DFT results

With HSE06, we obtain for Sc2SnGeO7 [No. 8] (remark: doubtful: the cell and its end members may not have kept one structure) an energy of mixing ΔE_mix (reference states: Sc2Ge2O7 and Sc2Sn2O7, both in space group C2/m) of -2.239 meV atom⁻¹.